First-principles data

When interstitial hydrogen in amorphous InGaZnO₄ (charge -1, with H bonded to Ga at 1.83 Å, In at 1.88 Å, and 2.54 Å from the nearest O) is calculated with r2SCAN (remark: a learned potential made the glass; this method's wavenumbers just missed their lab check), the highest harmonic wavenumber of H is 1454 cm-1 and the Bader charge of H is -0.48 e.